Simulation summary

## Mg$_2$SnSiO$_6$ (space group R3), neutral Mg-on-Sn antisite ($\mathrm{Mg_{Sn}}$), 40-atom cell, from the pure elements
PBEsol results
energy of formation: 1.93 eV

## Ti$_2$AlC MAX phase (space group P6$_3$/mmc), neutral C vacancy ($\mathrm{V_{C}}$), 32-atom cell
AM05 results
DOS within ~0.4 eV of E$_F$: 0.509 states/eV per atom

## Si$_3$Ge$_2$Sn(100) (space group Imm2), 8.1 Å film, hydrogen-capped
HSE06 results
computed lowest direct bandgap: 1.567 eV

## spinel CdAl2O4 (space group Fd-3m), neutral Al-on-Cd antisite, 28-atom cell
PBE results
average outward relaxation of the first-neighbor shell around the defect: -0.270 Å
greatest distance moved by any host atom: 0.276 Å

## BeHg$_2$Zn$_2$Te$_5$ (space group R3m)
PBE results
elastic constant C$_{44}$: 15.90 GPa

## Si$_5$C$_3$ (space group P-43m)
PBEsol results
ρ: 2.935 g cm⁻³
mean nearest-neighbour distance: 1.986 Å
lattice parameter a: 4.639 Å
mean C–neighbor distance (4 nearest neighbors): 1.958 Å

## Nb2CN (space group R-3m), neutral C-on-N antisite, 28-atom cell, from the pure elements
LAK results
remark: doubtful: it includes the strain energy of another functional's geometry
energy of formation: 1.03 eV

## TaNbAl$_6$ (space group Cmmm), neutral Ta-on-Al antisite ($\mathrm{Ta_{Al}}$) (site 2 of 3), 32-atom cell, from the pure elements
PET-MAD-S 1.6 (machine-learned potential) results
energy of formation: 1.34 eV

## GeSiO$_4$(110) (space group I4$_1$md), 6.5 Å film
rigid-ion Morse (force field) results
surface formation energy: 1.87 J m⁻²

## ilmenite cadmium metastannate(11-20) (space group R-3), 8.2 Å film
PBE0@PBE results
EA: 5.20 eV

## GaAlNP (space group P3m1)
PBEsol results
lattice parameter a: 3.457 Å
unit-cell parameter c: 5.808 Å

## InGaSb$_2$(11-20) (space group P3m1), 8.9 Å film
HSE06 results
computed lowest direct bandgap: 1.745 eV
observed: bulk Ga0.5In0.5Sb (alloy, F-43m): band gap = 0.43 eV

## PtNiGe$_2$(010) (space group P2$_1$/m), 7.2 Å film
PBEsol results
work function Φ: 4.77 eV

## In$_2$AlN$_3$(010) (space group Imm2), 15.2 Å film
PBEsol results
mean nearest-neighbour distance: 1.972 Å
film thickness (nucleus to nucleus): 13.37 Å
shortest interatomic contact: 1.876 Å

## hafnium orthosilicate (space group I4$_1$md)
MACE-MPA-0 (machine-learned potential) results
highest zone-center phonon frequency of the computed cell: 881.9 cm⁻¹

## CoFe(100) (space group Cmmm), 4.2 Å film
PBE results
remark: doubtful: it includes the strain energy of another functional's geometry
surface formation energy: 2.87 J m⁻²

## W$_2$Mo$_2$GeSi$_7$ (space group Pm), neutral Ge-on-Mo antisite ($\mathrm{Ge_{Mo}}$) (site 2 of 2), 24-atom cell
PBEsol results
average outward relaxation of the first-neighbor shell around the defect: 0.060 Å
greatest distance moved by any host atom: 0.091 Å

## NiCu(110) (space group Pm-3m), 7.9 Å film
LDA results
work function Φ: 5.27 eV

## GeSi2O6 (space group C2), Al substituting for Ge, 1 in 4
PBEsol results
total spin moment m$_s$ of the cell: 1 μB
maximum local spin moment: 0.155 μB

## Mg$_3$ZnO$_4$ (space group R-3m), neutral Zn vacancy ($\mathrm{V_{Zn}}$), 32-atom cell, from the pure elements
MACE-MPA-0 (machine-learned potential) results
energy of formation: 3.57 eV

## NaGeTaO$_5$ (space group C2/c), neutral Ta vacancy ($\mathrm{V_{Ta}}$), 32-atom cell
PBE0@PBE results
remark: doubtful
computed max. energy gap near E$_F$: 2.429 eV

## orthorhombic chromium monoboride(001), 4.4 Å film
PBE results
remark: doubtful
surface formation energy: 3.97 J m⁻²

## NaCl-type tin monoselenide(110), 8.4 Å film
SevenNet-l3i5 (machine-learned potential) results
surface formation energy: 0.17 J m⁻²

## Nb$_2$WCrN$_2$(110) (space group P4mm), 6.5 Å film
r2SCAN results
remark: doubtful
surface formation energy: 2.50 J m⁻²

## MgSn$_3$O$_4$ (space group Amm2), ultrathin sheet, 2 layers
RPBE+D3 results
remark: doubtful
EA: 3.37 eV

## zinc-blende gallium(III) arsenide(110) (space group F-43m), 8.1 Å film
PBE results
EA: 3.88 eV
observed: electron affinity = 4.07 eV (single crystal, (110) face, photoelectric threshold minus gap)

## tantala(110) (space group Cmmm), 3.7 Å film
optB88-vdW results
ionization potential: 6.70 eV

## Si$_5$C$_4$Ge (space group Cm), neutral Si vacancy ($\mathrm{V_{Si}}$) (next to 2 C), 30-atom cell
r²SCAN+SOC results
DOS within ~0.4 eV of E$_F$: 0.131 states/eV per atom

## Fe$_2$GeS$_2$Se (space group Pc)
PBEsol results
electron band mass: 1.09 m0

## SrHf$_3$O$_6$ (space group R3m)
PBE results
DOS within ~0.4 eV of E$_F$: 0.366 states/eV per atom

## Bh-ordered CoPt(11-20), 6.7 Å film
LDA results
work function Φ: 5.27 eV

## Si$_2$CGe(100) (space group Pmn2$_1$), 6.6 Å film
PBE+D3(BJ) results
remark: doubtful: it includes the strain energy of another functional's geometry
surface formation energy: 0.98 J m⁻²